Q: What does WC give for Mg2ZnCdS3Se (space group Amm2, no. 38)?
A: The calculated band gap is 1.49 eV.

Q: What does PBEsol+SOC give for the (0001) surface of EuCd2Sb2 (space group P-3m1) (7.4 Å film)?
A: The net moment is 1.39 μB per atom.

Task: estimate the DD-r2SCANH result for NaAgCl6 (space group P-1).
Answer: calculated widest gap near the Fermi level 2.574 eV and calculated gap between filled and empty levels 2.116 eV

Q: What does rev-vdW-DF2 give for Y6SiTe3S2 (space group C2/m, no. 12)?
A: The density of states within about 0.4 eV of the Fermi level is 0.385 states/eV per atom.

Q: What does PBEsol give for the (001) surface of Hf2Ta3 (space group C2/m) (14.5 Å film)?
A: The density of states within about 0.2 eV of the Fermi level is 1.226 states/eV per atom.

Q: What does r2SCAN give for Zr5NbB4C (space group C2/m, no. 12)?
A: The energy of formation is -0.59 eV per atom.

Q: What does LDA give for neutral Ag_La in La2Ag3InAl4 (space group P-4m2, no. 115) (supercell size: 30 atoms, reference: pure elements) (remark: doubtful: it includes the strain energy of another functional's geometry)?
A: The defect formation energy is 3.64 eV.

Task: estimate the PET-OMat-S (machine-learned potential) result for La_Ba (site 2 of 2) in Ba3ScNb2O9 (space group P-3m1, no. 164) (1 out of 6).
Answer: substitution energy 0.02 eV

Task: estimate the LDA result for CdSb2 (space group I4122, no. 98) (remark: doubtful: the k-points may have missed a band edge, or a crossing of bands).
Answer: calculated gap between filled and empty levels 0.166 eV

Task: estimate the r2SCAN result for RhPd4Cu5 (space group P4/mmm, no. 123).
Answer: density of states within about 0.4 eV of the Fermi level 0.888 states/eV per atom, spin polarisation near the Fermi level -21.70 % and largest spin moment on one atom 0.971 μB

Task: estimate the PBEsol result for Hg4Zn6SeSTe8 (space group Cm, no. 8).
Answer: volume 29.0 Å³ per atom

Q: What does PBEsol+DMFT give for PdCoGe (space group P-62m, no. 189) (remark: not the ground state)?
A: The largest lasting moment of a d shell in the paramagnet is 0.895 μB and the largest instantaneous moment of a d shell is 1.584 μB.

Q: What does PBEsol give for Pd6AgGa2 (space group Fmmm, no. 69)?
A: The transverse speed of sound in a polycrystal is 2.107 km/s and the elastic Debye temperature is 289.3 K.

Task: estimate the HSE06 result for SnS (space group I4/m).
Answer: calculated band gap 1.79 eV
Experiment gives SnS (orthorhombic, Pnma) a band gap of 1.11 eV (single crystal, 77 K, indirect, optical absorption).

Task: estimate the PBEsol result for neutral Va_Ca in CaRhAsF (space group P4/nmm, no. 129) (supercell size: 32 atoms, reference: pure elements) (remark: doubtful).
Answer: defect formation energy 2.74 eV

Q: What does SevenNet-l3i5 (machine-learned potential) give for ScCoFeGe2 (space group I-4m2, no. 119)?
A: The energy of formation is -0.51 eV per atom.

Q: What does PBEsol give for a two-dimensional structure of SnBiSbTe4?
A: The electron affinity is 4.34 eV.

Q: What does PBE0-1/3 give for neutral Nb_Na (14-fold site) in Na3NbS2Se2 (space group Fmm2, no. 42) (32-atom supercell) (remark: doubtful)?
A: The calculated widest gap near the Fermi level is 2.092 eV.

Task: estimate the PET-OMat-S (machine-learned potential) result for TaCo6Ge6 (space group P6/mmm, no. 191).
Answer: energy of formation -0.21 eV per atom

Q: What does LDA+SOC give for alpha-neptunium(001) (slab thickness = 3.5 Å)?
A: The surface energy is 3.00 J/m².

Q: What does r2SCAN+D3(BJ) give for HfNiSb (space group Pmma, no. 51)?
A: The volume is 20.4 Å³ per atom.

Task: estimate the PBEsol result for the (100) surface of KP (space group P212121) (9.0 Å film).
Answer: electron affinity 2.39 eV

Q: What does HISS give for CoCu6Al(11-20) (space group R-3m, no. 166) (slab thickness = 8.0 Å) (remark: doubtful: it includes the strain energy of another functional's geometry)?
A: The surface energy is 1.49 J/m².

Q: What does r2SCAN give for MgCdS2(010) (space group Pmmn, no. 59) (slab thickness = 10.6 Å)?
A: The calculated band gap is 1.96 eV.

Q: What does r2SCAN give for Sc_Co in L21 MnCo2Si (1 out of 16)?
A: The density of states within about 0.4 eV of the Fermi level is 0.267 states/eV per atom, the net spin moment of the cell is 40 μB and the largest spin moment on one atom is 3.229 μB.

Q: What does r2SCAN give for a film with its surfaces parallel to the (11-20) planes of YbZnSn (ca. 9 Å thick, outermost tin exchanged for lead)?
A: The work function is 3.84 eV.

Q: What does MACE-MPA-0 (machine-learned potential) give for MnGe2(101) (space group I4/mcm, no. 140) (slab thickness = 13.2 Å)?
A: The surface energy is 0.83 J/m².

Q: What does r2SCAN give for Ti4RuPd(101) (space group P4/mmm, no. 123) (slab thickness = 8.7 Å)?
A: The work function is 3.38 eV.

Task: estimate the PBEsol+DMFT result for neutral Mg_Cr in Mg2Cr3GaS8 (space group R-3m, no. 166) (28-atom supercell) (remark: not the ground state).
Answer: largest lasting moment of a d shell in the paramagnet 3.097 μB and largest instantaneous moment of a d shell 3.312 μB

Task: estimate the MS-B86bl result for W2Ir9Ni (space group P4/mmm, no. 123).
Answer: density of states within about 0.4 eV of the Fermi level 0.722 states/eV per atom

Q: What does PBEsol give for HoCuPb(11-20) (space group P63mc, no. 186) (slab thickness = 4.6 Å)?
A: The work function is 3.85 eV.

Q: What does BEEF-vdW give for HfZrTa2Se8 (space group C2/m, no. 12)?
A: The calculated band gap is 0.00 eV.